Simulation summary

CrNbC<sub>2</sub> (Pmm2) by DFT-PBEsol (remark: without LO-TO splitting) → top optical phonon 610 cm-1
BaCaAg2As2 (P-3m1), -2% biaxial strain in the (11-20) plane by BEEF-vdW (remark: without LO-TO splitting) → top optical phonon 192 cm-1
BaMgSe2 (Cmcm), on the lattice of BaMgS2 by SOGGA (remark: without LO-TO splitting) → top optical phonon 374 cm-1
MgRhPtAu (Pmmm) by hybrid DFT (HSE06) (remark: without LO-TO splitting) → top optical phonon 268 cm-1